First-principles data

HSE06 gives Sb on Si's site in Si2N2O in Cmc21 (charge 0, spin 1/2, about C1 symmetry, nucleus: Si with 1 O at 1.60 Å and 3 N at 1.69 to 1.75 Å, 3.07 Å from the atom with the most spin) (remark: the isotropic part lacks core polarization) a ²⁹Si isotropic hyperfine coupling constant of 6.99 MHz and an anisotropic ²⁹Si hyperfine constant b (A∥ = a + 2b) of -1.36 MHz. HSE06 gives a silver substitutional in silicon-I (charge -2, spin 1/2, about C1 symmetry, nucleus: Si with 3 Si at 2.32 to 2.36 Å and 1 Ag at 2.44 Å, with the most spin) (remark: the isotropic part lacks core polarization) a ²⁹Si isotropic hyperfine coupling constant of -204 MHz and an anisotropic ²⁹Si hyperfine constant b (A∥ = a + 2b) of -30.7 MHz. DD-PBE0 on HSE06 geometries gives an interstitial carbon atom in beta-silicon nitride (charge 0, spin 1, about Cs symmetry, nucleus: Si with 4 N at 1.72 to 1.74 Å, 3.3 Å from the atom with the most spin, mean of 2 alike) (remark: the isotropic part lacks core polarization) a ²⁹Si isotropic hyperfine coupling constant of -3.09 MHz and an anisotropic ²⁹Si hyperfine constant b (A∥ = a + 2b) of -0.47 MHz. DD-PBE0 on HSE06 geometries gives an interstitial hydrogen atom adjacent to an interstitial hydrogen atom in 4H-silicon carbide in No. 186 (4H polytype, charge -1, spin 1/2, about C1 symmetry, nucleus: Si with 4 C at 1.89 to 1.90 Å and 1 H at 1.95 Å, 1.95 Å from the atom with the most spin) (remark: this charge is never the stable one; the isotropic part lacks core polarization) a ²⁹Si isotropic hyperfine coupling constant of -31.8 MHz and an anisotropic ²⁹Si hyperfine constant b (A∥ = a + 2b) of 0.38 MHz. PBEsol on HSE06 geometries gives B on Si's site next to C on O's site in alpha-quartz SiO2 in P3221 (charge 0, spin 1/2, about C1 symmetry, nucleus: Si with 3 O at 1.62 to 1.63 Å and 1 C at 1.85 Å, 1.85 Å from the atom with the most spin) (remark: the isotropic part lacks core polarization) a ²⁹Si isotropic hyperfine coupling constant of 44.4 MHz and an anisotropic ²⁹Si hyperfine constant b (A∥ = a + 2b) of -3.44 MHz.